Computed values

compound; symmetry; case; theory; remark; result
polar orthorhombic (Pca21) HfO₂ with Al on 6.25% of the cation sites and Nb on 6.25% of the cation sites; -; stress-free, one quasi-random Hf28Al2Nb2O64 cell, single domain, axis 1 the long one and 3 along the polarization as counted from fluorite; DFT-LDA; not checked against measurements; "piezoelectric stress constant e33 -1.58 C/m2; piezoelectric stress constant e31 -1.86 C/m2; piezoelectric stress constant e32 -1.56 C/m2; piezoelectric stress constant e15 -0.29 C/m2; piezoelectric stress constant e24 0.76 C/m2"
m-HfO₂; -; oxygen-site vacancy next to substitutional niobium on the hafnium site, on the O site with 4 Hf neighbours at a mean 2.20 Å, net spin 0 μB at charge +1 and 1 μB at charge 0; r2SCAN meta-GGA; this method missed its lab check; "trap level E_t − E_v (0/+) 3.19 eV; trap depth E_c − E_t (0/+) 1.40 eV"
gaseous TiCl3(hmds); -; hmds: bis(trimethylsilyl)amido; PBE0-D3(BJ); -; "shortest centre–ligand Ti–Cl bond length 2.193 Å; largest Ti-Cl separation between central Ti and a ligand Cl 2.205 Å; d(Ti-N), centre to ligand 1.827 Å; IAO net atomic charge on the central titanium atom 1.24 e; q_Bader(Ti), central atom 2.08 e"
gaseous MoMe3; -; name: trimethylmolybdenum; PBE0-D3(BJ)//ωB97X-D3(BJ); "not checked against measurements; a ground state's spin is unsure"; "electron affinity (adiabatic) 0.26 eV; VDE of the anion 1.19 eV"
CH₄/C54-TiSi₂(001) adsorption system with a bare substrate; -; coverage 0.64 per nm², intact; r²SCAN+rVV10; "the thin slab distorts; the surface is metastable, as it has a lower form"; "shortest C-Ti bond length between adsorbate and surface 2.78 Å; maximum adsorption-induced C–H bond length change 0.012 Å"
SiCl₃F(a) → SiCl₃(a) + F(a) on the Si-terminated (10-12) face of TaSi₂; -; -; harmonic transition-state theory on r²SCAN+rVV10//rev-vdW-DF2; "the same calculation in rev-vdW-DF2 missed its lab check on barriers; the saddle is mainly another motion than the bond's breaking"; "base-10 logarithm of the forward reaction rate constant in s⁻¹ at 200 °C 4.8; base-10 logarithm of the forward reaction rate constant in s⁻¹ at 300 °C 6.1; base-10 logarithm of the forward reaction rate constant in s⁻¹ at 400 °C 6.9; base-10 logarithm of the per-site reverse rate constant in s⁻¹ at 300 °C and unit coverages 3.0; log₁₀ of the surface reaction probability per collision from the gas phase at 300 °C -6.9"
L1₁-ordered PtCu; -; averaged over orientations, single crystal with fully diffuse surfaces; PBEsol + a Boltzmann size-effect model; "not checked against measurements; its bulk resistivity comes from a calculation that missed its lab check"; "thin-film resistivity at 295 K and 5 nm thickness 11.9 μΩ-cm; thin-film resistivity at 295 K and 10 nm thickness 7.90 μΩ-cm; thin-film resistivity at 295 K and 20 nm thickness 5.69 μΩ-cm; thin-film resistivity at 295 K and 50 nm thickness 4.26 μΩ-cm"
reaction Ti(CH3CH(CH2)CH3)(N(CH3)2)2Cl* + H* → Ti(N(CH3)2)2Cl* + CH3CH(CH3)CH3* on Al-terminated γ-TiAl(110); -; -; optB88-vdW//rev-vdW-DF2; the same calculation in rev-vdW-DF2 missed its lab check; E_act vs. separately adsorbed reactants 0.91 eV
wet-chemical oxidation of the Ge-Ge bond in a GeF₃-GeH₃ cluster representing germanium by aqueous HO₂⁻; -; 3 further explicit waters, etchant at 1 mol/L, multistep oxidation; PBE0-D3(BJ)/SMD//B3LYP-D4; "this method missed its lab check; the change with temperature is unreliable; ωB97M-V's barriers for Ge and SiGe are far above those from measured etch rates"; log10 of the pseudo-first-order Eyring rate constant per bond in s⁻¹ at 80 °C and 1 mol/L etchant 0.3
free-standing ZrO₂ slab (parent phase: polar orthorhombic Pca21, orientation: (101), cation layers: 8); -; polar axis c, with 3 HF taken up on each face per 37 Å² cell; r²SCAN+rVV10; "not checked against measurements; it may have no barrier to the lower form; sensitive to the arrangement of H; only metastable; the k-mesh can miss a band edge"; "electron affinity of the P+ face measured from the bulk E_C 1.38 eV; electron affinity χ of the negatively poled surface, referenced to the bulk conduction band minimum 3.59 eV"
gas-phase dissociation TiCpF3⁺ → TiCpF2 + F⁺; -; -; ωB97M-V//ωB97X-D3(BJ); not checked against measurements; ΔE_diss(0 K) 13.21 eV
Mo (110), bare; -; "reaction MoO2Cl2 → MoOCl2* + O* at a full inhibitor layer of methanethiol (bound by MeSH → CH3S* + ½ H2; 7.8 per nm²), less one molecule per cell,, 1.54 nm² cell"; rev-vdW-DF2//r²SCAN+rVV10; "not checked against measurements; the inhibitors move aside, over an unknown barrier"; reaction energy from the separated reactants to the adsorbed products -2.42 eV
an adlayer of WCp on Si-terminated tetragonal WSi2(112); -; 1.66 nm² cell; r²SCAN+rVV10//rev-vdW-DF2; not checked against measurements; average formation energy per adsorbed species at 4.2 per square nanometre, referred to solid tungsten and the gases CH₄ and H₂ 5.30 eV
rock-salt ZrN; Fm-3m; averaged over orientations, single crystal with fully diffuse surfaces; RPBE + a Boltzmann size-effect model; "not checked against measurements; its bulk resistivity comes from a calculation that missed its lab check; the phonons aren't converged"; "electrical resistivity at T = 295 K for a square cross-section interconnect line with 5 nm width 27.0 μΩ-cm; electrical resistivity at T = 295 K for a square cross-section interconnect line with 10 nm width 20.1 μΩ-cm; electrical resistivity at T = 295 K for a square cross-section interconnect line with 20 nm width 16.8 μΩ-cm; electrical resistivity at T = 295 K for a square cross-section interconnect line with 50 nm width 15.0 μΩ-cm"
nitrogen at the coincidence-lattice interface between the (001) faces of Mo and TiN; -; one solute atom per 0.79 nm², matched at 8:9 surface cells, rotated by 45°, TiN strained by -0.7% and -0.7%; r2SCAN meta-GGA; "this method missed its lab check; an idealized interface, with no sites tried inside the TiN"; "solute-induced change in the work of separation per solute atom in the Rice-Wang model, solute on the Mo side after fracture (negative = embrittling) -1.06 eV; W_sep(segregated) − W_sep(clean), solute on the Mo free surface -0.21 J/m²"
a-Al₂O₃ with a surface OH coverage of 7.2 per nm²; -; "bis(ethylcyclopentadienyl)ruthenium adsorbed on a full inhibitor layer of aniline (bound by aniline + OH* → C6H6N* + H2O; 4.5 per nm²), 1.11 nm² cell"; transition-state theory on r²SCAN+rVV10; "not checked against measurements; one patch of a glass that a learned potential made; the slab has a lower form; with estimated vibrations"; "Arrhenius parameter E_a of molecular desorption at 250 °C 0.57 eV; base-10 logarithm of the Arrhenius A factor for non-dissociative desorption in s⁻¹ at 250 °C 18.2; common logarithm of k_des in s⁻¹ for the molecularly adsorbed species leaving intact at 150 °C 11.4; common logarithm of k_des in s⁻¹ for the molecularly adsorbed species leaving intact at 250 °C 12.7"
a single Ru adatom on W(110) with Ni in a quarter of its top layer; -; -; r²SCAN+rVV10; "this method missed its lab check on metal adatoms; the added element's arrangement is assumed"; adatom adsorption energy, E_ads = E(slab+atom) − E(slab) − E(atom) -6.621 eV
gas-phase dissociation AlMe2(OSiMe3)⁺ → AlMe2⁺ + OSiMe3; -; -; ωB97M-V//ωB97X-D3(BJ); not checked against measurements; ΔE_diss(0 K) 2.98 eV
gaseous Ni(CO)(PMe3); -; name: carbonyl(trimethylphosphine)nickel; binary-encounter-Bethe (BEB) theory on Hartree-Fock orbitals with an ωB97M-V threshold; "not checked against measurements; its ionization threshold is unsure; Hartree-Fock's electronic state may differ from DFT's"; "k_ion (Maxwellian electrons, k_BT = 2 eV) 7.9e-16 m³/s; k_ion (Maxwellian electrons, k_BT = 3 eV) 4.3e-15 m³/s; k_ion (Maxwellian electrons, k_BT = 5 eV) 2.3e-14 m³/s; k_ion (Maxwellian electrons, k_BT = 10 eV) 1.2e-13 m³/s"
the gas-phase reaction Rh(C5Me5)(CO)2 + H2 → RhH(CO)2 + C5Me5H; -; -; ωB97M(2)//PBE0-D3(BJ); not checked against measurements; reaction enthalpy ΔH_r at T = 298 K 215.6 kJ mol⁻¹
gas-phase dissociative electron attachment e⁻ + SnH3(iPr) → SnH2(iPr) + H⁻; -; -; r²SCAN-D4//ωB97X-D3(BJ); not checked against measurements; 0 K thermochemical limit for the reaction 2.40 eV
monoclinic (P21/c) Hf0.5Zr0.5O2 with Al on 12.5% of the cation sites and W on 6.25% of the cation sites; -; stress-free, one quasi-random Hf13Zr13Al4W2O64 cell; r²SCAN+rVV10; -; "average Born effective charge of Al 3.41 e; average Born effective charge of Hf 5.19 e; average Born effective charge of Zr 5.21 e; average Born effective charge of W 6.38 e; average Born effective charge of O -2.52 e"
amorphous In-Ga-Zn oxide (In:Ga:Zn = 2:2:1); -; "O atom (neighbours Zn at 2.01 Å (which has 4 O), Ga at 2.09 Å (5 O), In at 2.16 Å (6 O), In at 2.31 Å (6 O); 2.51 Å from the defect) at interstitial H (charge 0; as H on metal; nearest metals Zn at 1.7 Å, Ga at 1.9 Å, In at 2.9 Å, Ga at 3.1 Å and In at 3.1 Å)"; r2SCAN meta-GGA; "a learned potential made the glass; the structure isn't a minimum in HSE06; this form is never the stable one in HSE06"; "s-orbital spin population in the atom's PAW sphere 0.003 electrons; p component of the local spin magnetization in the PAW sphere 0.118 electrons"
O interstitial in amorphous In-Ga-O (In:Ga = 1:2); -; mean over sites; HSE06 (relaxed in HSE06); "a learned potential made the glass; not checked against measurements, and a related check on crystals missed; the RPA puts such levels lower in energy"; trap depth E_c − E_t (2-/0) 1.28 eV
OH-terminated amorphous Ta₂O₅ (4.7 OH/nm²); -; reaction O-H* + TiCl4 → O-TiCl3* + HCl (first ligand exchange), 1.27 nm² cell; ωB97M-V//r²SCAN+rVV10; "r2SCAN+rVV10 missed its lab check on barriers; a lower path may exist; one patch of a glass that a learned potential made"; "activation barrier from the adsorbed state 0.67 eV; apparent barrier referenced to separated reactants -0.52 eV; reverse reaction barrier relative to the adsorbed product state 0.62 eV; ΔE‡_overall, largest rise from any state to a subsequent one, desorption step included 0.67 eV"
amorphous mixed oxide of indium, gallium and zinc in the atomic proportions 2:3:1; -; "O atom (bonded to 1 In, 1 Ga and 2 Zn; 3.90 Å from the defect) at an O vacancy holding two H (charge +2; as one H on metal and a hydroxyl; the missing O was bonded to 1 In and 2 Ga; nearest metals Ga at 2.0 Å, In at 2.0 Å, Ga at 2.5 Å, Zn at 3.5 Å and Ga at 3.5 Å)"; HSE06 on r²SCAN geometries; "such values missed their lab check; a learned potential made the glass"; C_Q (e²qQ/h) of ¹⁷O 2.82 MHz
CH₂C(O)CHC(CH₂)O* + O* -> CH₂C(O)CHC(CH)O* + OH* on Rh (211); -; -; harmonic transition-state theory on RPBE//rev-vdW-DF2; -; "log10 of the forward rate constant in s⁻¹ at 200 °C, per site at unit coverages -2.0; log10 of the forward rate constant in s⁻¹ at 300 °C, per site at unit coverages 0.6; log10 of the forward rate constant in s⁻¹ at 400 °C, per site at unit coverages 2.4; base-10 logarithm of the per-site reverse rate constant in s⁻¹ at 300 °C and unit coverages 0.2"
cubic C; Fd-3m; substitutional magnesium, charge 0, spin 1, about C3v symmetry, nucleus: C with 4 C at 1.49 to 1.56 Å, 1.49 Å from the atom with the most spin, mean of 6 alike; HSE06 hybrid DFT; -; "A_iso(¹³C) -7.26 MHz; dipolar part of the ¹³C hyperfine interaction, (A∥ − A_iso)/2 1.17 MHz; spin density integrated over the atom's Voronoi cell 0.007 electrons; s-orbital spin population in the atom's PAW sphere -0.002 electrons; integrated p spin density inside the atomic PAW sphere -0.001 electrons"
first transition state in the aqueous cleavage of the Si-O bond of Si(CH3)(OH)2-OH (a cluster model of a low-k organosilicate) by F⁻; -; "3 further explicit waters, etchant at 1 mol/L, associative path; at this point: Si-F forms"; ωB97M-V/SMD//B3LYP-D4; -; "Wiberg bond index of the Si–O bond to the leaving group 0.65; IAO net charge q(Si) of the central atom 1.82 e; IAO-derived partial atomic charge on the O being displaced -0.90 e; WBI of the forming Si–F bond 0.19"
gas-phase dissociative electron attachment e⁻ + GeMe3(CH2tBu) → GeMe2(CH2tBu) + CH3⁻; -; -; r²SCAN-D4//ωB97X-D3(BJ); not checked against measurements; 0 K thermochemical limit for the reaction 3.23 eV
a-Si₃N₄ with 4.3 NH₂/nm² and 4.3 NH/nm²; -; "reaction [C2F3O2]* + MoO2Cl2 → Cl* + [C2F3O2]MoO2Cl at a full inhibitor layer of CF3COOH (bound by CF3COOH + NH2* → C2O2F3* + NH3; 3.4 per nm²), less one molecule per cell,, 1.16 nm² cell"; r²SCAN+rVV10; "one patch of a glass that a learned potential made; the slab has a lower form"; "transition-state Bader charge of the reacting Si atom 3.09 e; transition-state Bader charge of the reacting O atom -1.33 e; transition-state Bader charge of the reacting Mo atom 2.53 e; transition-state Bader charge of the reacting Cl atom -0.66 e"
Ta(CH₃)₃Cl(ads) on nitrogen-terminated ε-TaN(10-11); -; -; r²SCAN+rVV10//rev-vdW-DF2; "the same calculation in rev-vdW-DF2 missed its lab check; some starts fell apart, so it may be short-lived"; ΔE_f [Ta(s), CH₄(g), HCl(g), H₂(g) reference] -1.79 eV